Calculated properties

r²SCAN gives Zr4Mn3Fe3Ni2 (Amm2) a cell volume per atom of 15.3 A^3/atom. HSE06 gives Bi12NiGa11O48 (Cmmm) a crystallographic density D_x of 8.14 g/cm^3. r²SCAN predicts that Cs2Zr7Ta2C6Bi4 (R-3) has a shear modulus of 28 GPa and an E-modulus of 70 GPa. r²SCAN gives AgInP2O7 (P21/c) a shear modulus of 34 GPa and an E-modulus of 89 GPa. r²SCAN gives the InGa3Se5 (001) surface (P1) (remark: may be polar) an E_surf of 0.36 J/m^2. HSE06 gives CeGd3O6 (Ia-3) a theoretical bandgap of 2.63 eV. vdW-DF-cx gives Mg3HfTi2N6 (C2/m) a magnetization M of 0.00 μB per atom. r²SCAN predicts that Hf18Si19 (P-4m2) has an area-weighted mean surface energy from the Wulff construction of 1.39 J/m^2, a percentage of total facet area from the dominant form in the equilibrium morphology of 39 %, a flatness of the crystal's equilibrium form of 1.47, a Wulff shape elongation of 1, a particle sphericity from the Wulff construction of 0.83 and a ΔE_f (5 nm particle) of -0.577 eV per atom.